Task: estimate the r2SCAN meta-GGA result for CrY₂Tl₃S₆ (C2/m).
Answer: m_e* (DOS) 2.4 m0, effective density of states in the conduction band at room temperature 9.5e+19 cm⁻³, energy of the next same-spin conduction band above the lowest conduction band 0.12 eV, m_h 0.41 m0, hole DOS effective mass 0.47 m0 and effective density of states in the valence band at room temperature 8.2e+18 cm⁻³